Computed values

We ran HSE06 on r2SCAN+rVV10 geometries on a substrate-free Hf0.5Zr0.5O2 film 7 cation layers thick, cut parallel to the (101) plane of the monoclinic P21/c crystal (alternating Hf and Zr planes, bare surfaces) (remark: not checked against measurements; the k-mesh can miss a band edge) and found that its electron affinity measured from the bulk EC to the mean of the two surface vacuum levels is 1.58 eV.
We ran LAK ΔSCF on r2SCAN geometries on an In atom (with a share of the trapped electrons; neighbours O at 2.03, 2.15, 2.16 and 2.29 Å; nearest metal In at 3.01 Å; 1.93 Å from the defect) at an O vacancy (charge 0; the missing O was bonded to 4 In; nearest metals In at 1.9 Å, In at 2.1 Å, In at 2.3 Å, In at 2.3 Å and In at 3.4 Å) in amorphous multicomponent oxide with In, Ga and Zn cations in a mole ratio of 10:1:1 (remark: not checked against measurements; a learned potential made the glass) and found that its XPS chemical shift ΔEb of the In 3d level relative to its mean in the defect-free film is -0.37 eV.